formula, case, theory, remark, result
reaction AlH(iPr-amd)* → Al(iPr-amd)* + H* on Al-terminated NiAl(100), "iPr-amd: N,N'-diisopropylacetamidinate", rev-vdW-DF2, -, transition-state Al–H bond length for the bond being broken 3.06 Å; magnitude of the TS imaginary frequency with the slab atoms held fixed 422 1/cm; ZPE correction to the forward barrier -0.03 eV
reaction AlH(CH3)2* → Al(CH3)2* + H* on Al-terminated γ-TiAl(110) precovered with 7.3 Br per nm², 1.37 nm² cell, rev-vdW-DF2, "the layer has a lower arrangement that the search missed; the barrier may be too high, as the path starts above the reactants' lowest state; the saddle has no imaginary mode on a rigid slab; the surface itself rearranges; may include a further rebuilding of the surface", "transition-state Al–H bond length for the bond being broken 2.06 Å; Q_ads^TS (Bader, net) 0.05 e; ZPE correction to the forward barrier -0.08 eV"
the reaction AlH3Cl* → AlH2Cl* + H* on Al-terminated Ni2Al3(10-11), -, rev-vdW-DF2, -, "transition-state Al–H bond length for the bond being broken 3.14 Å; magnitude of the TS imaginary frequency with the slab atoms held fixed 326 1/cm; Q_ads^TS (Bader, net) -1.80 e; ZPE correction to the forward barrier -0.09 eV"
AlH(CH₃)₂* dissociation to Al(CH₃)₂* and H* on the Al/Rh-terminated RhAl(110) surface at a preadsorbed CH₃ coverage of 7.9 nm⁻², 1.01 nm² cell, rev-vdW-DF2, "the surface itself rearranges; the layer rearranges into a higher form than its reference, and a lower one may exist", "transition-state Al–H bond length for the bond being broken 2.61 Å; magnitude of the TS imaginary frequency with the slab atoms held fixed 478 1/cm; Q_ads^TS (Bader, net) 0.35 e; ZPE correction to the forward barrier 0.02 eV"